First-principles data

We ran HSE06 hybrid DFT on the (110) facet of AgMg2GaSe4 (I-42m, tetragonal) (Se termination above 2 Mg, from the bulk band edges) and found that its IP is 6.47 eV.
When the (11-20) surface of BaZn(BO3)F (P-6) (ending in O over O and BaZnBF, from the bulk band edges) is calculated with r2SCAN meta-GGA, the electron affinity χ is 2.35 eV.
When the (001) surface of Ag(AsF6)F (Pnma) (ending in 2 F (out of AsF2) over F, As (out of AsF2) and F) is calculated with r2SCAN meta-GGA, the E_surf is 0.29 J/m^2.
We ran r²SCAN+rVV10 with HSE06 band edges on Te_i in Te (R-3, rhombohedral) (optimal growth conditions for forming the defect) and found that its E_form (EF at midgap) is 1.22 eV.
We ran r2SCAN meta-GGA on YCo5 (P6/mmm) and found that its shortest Co–Co distance is 2.41 Å and its minimum Y–Co interatomic distance is 2.86 Å.
When the (114) facet of PbZr3O8 (I-42m, tetragonal) (half a layer of O termination above 2 O (out of 3 O) and PbZr, from the bulk band edges) is calculated with r2SCAN meta-GGA, the electron affinity χ is 5.22 eV.
We ran HSE06 hybrid DFT on F on O's site next to Ga on Ge's site in rutile GeO2 (P42/mnm) and found that its total magnetization for charge state q = 0 is 0 Bohr magnetons.
We ran r²SCAN+rVV10 with HSE06 band edges on V_As in ordered AlSb0.5As0.5 (I-42d, tetragonal) and found that its number of unpaired electrons in the +1 charge state is 0.00, its number of unpaired electrons in the 0 charge state is 1 and its number of unpaired electrons in the -1 charge state is 0.00.
We ran DD-RSH-CAM on F on O's site in coesite (SiO2) (C2/c) (site 8f at 0.21 0.46 0.98) and found that its (+1/0) donor level above the valence band is 7.34 eV, its (+1/0) donor level below the conduction band is 3.17 eV, its (0/−1) acceptor level above the valence band is 7.74 eV and its (0/−1) acceptor level below the conduction band is 2.77 eV.
When Cd3GeCl8 (R-3m) is calculated with r²SCAN+rVV10, the distance to the convex hull is 27 meV per atom, the cohesive energy Ec is 2.83 eV per atom and the density is 3.85 g/cc.
When the (010) surface of CoC4N6 (Pnnm) (ending in N over 2 C, from the bulk band edges) is calculated with HSE06 hybrid DFT, the electron affinity χ is 3.61 eV.
When the (100) surface of NiGe2 (Cmce) (ending in half a plane of Ge over Ni) is calculated with r2SCAN meta-GGA, the E_surf is 1.23 J/m^2.
We ran r²SCAN with HSE06 band edges on Ni_Bi in Ba2Bi2O5 (P21/c, monoclinic) (optimal growth conditions for forming the defect) and found that its E_form (EF at midgap) is 1.36 eV.
We ran r2SCAN meta-GGA on an isolated Rh solute atom in Sc6In2O (Fm-3m, cubic) (remark: it replaces In; with a chemical potential of -1.53 eV for the replaced atom) and found that its solution energy referenced to the solute's elemental chemical potential is -1.45 eV.
We ran HSE06 hybrid DFT on the Cu_i-Zn_Al associate in alpha-Al2O3 (remark: Zn_Al–Cu_i(+2) can rearrange into a lower defect; Zn_Al–Cu_i can rearrange into a lower defect) and found that its (+2/+1) double donor level above the valence band is 1.19 eV and its (+2/+1) double donor level below the conduction band is 6.92 eV.
When interstitial H in Ag2ZnSiS4 (Pmn21) (in the growth that favours it most) is calculated with r²SCAN with HSE06 band edges, the E_form (EF at midgap) is 1.61 eV.
When the (010) facet of Pd3Bi (Pmma, orthorhombic) (half a layer of PdBi termination above 2 Pd) is calculated with r2SCAN meta-GGA, the vacuum work function is 4.37 eV.
We ran r2SCAN meta-GGA on the (110) facet of Sr3CuIrO6 (C2/c, monoclinic) (Cu termination above O, from the bulk band edges) and found that its electron affinity χ is 3.45 eV.
We ran r2SCAN meta-GGA on the (11-20) surface of In3GaO6 (R-3) (ending in In over O) and found that its E_surf is 1.72 J/m^2.
We ran r²SCAN+rVV10 on the (112) surface of Cu5Sn2Te7 (C2) (ending in Cu5Sn over Sn and, on the other side, ending in 5 Te over 2 Te) and found that its mean surface energy γ is 0.50 J/m^2 and its isotropic part of the mean tensile surface stress is 0.4 N/m.
When Se_As in monoclinic ZnAs2 (4e site at (0.07, 0.74, 0.89), most favorable growth conditions for the defect) is calculated with r²SCAN with HSE06 band edges, the E_form (EF at midgap) is 1.33 eV.
When Tb on Zn's site in CsTbZnSe3 (Cmcm) is calculated with r²SCAN+rVV10 with HSE06 band edges (remark: further charges may be stable), the number of unpaired spins in the +1 charge state (4f electrons not counted) is 0.00 and the number of unpaired spins in the 0 charge state (4f electrons not counted) is 1.
When V_O in Bi2GeO5 (Cmc21, orthorhombic) (Wyckoff position 8b at (0.25, 0.01, 0.72)) is calculated with r²SCAN with HSE06 band edges (remark: further charges may be stable), the (+2/0) transition level above the valence band is 2.61 eV and the (+2/0) transition level below the conduction band is 1.15 eV.
When P (R-3m, rhombohedral) is calculated with r²SCAN+rVV10, the monolayer EA is 4.26 eV, the monolayer thickness t (top to bottom atomic plane) is 1.23 Å, the monolayer strain on release from the crystal is -5.8 %, the bulk interlayer spacing is 3.04 Å and the min. interlayer contact length is 2.76 Å.